Crystal	Symmetry	System	Functional	Lowest zone-center optical phonon frequency (negative if imaginary) [cm^-1]
Pb2In2O5	Ima2	-	PBE+D3	40.06
BaMg2P2	P-3m1	(10-10) plane strained biaxially by +2.4%, remaining dimensions unchanged	PBE	85.94
SiGe	Pmma	(100) biaxial strain, ε = -1.2%	PBEsol	88.88
Mg2AgCd	Fm-3m	under 2 GPa	PET-MAD-S 1.6 (machine-learned potential)	88.06
aluminium orthophosphate (AlPO4)	I-4	-	SevenNet-0 (machine-learned potential)	106.2
Fe5Co6Pt	Pmmm	-	EAM (force field)	95.60
In2AlP2Sb	I-4m2	-	PET-MAD-S 1.6 (machine-learned potential)	47.40
HfZrW2Mo2	Imm2	-	PET-OMAD-S (machine-learned potential)	126.4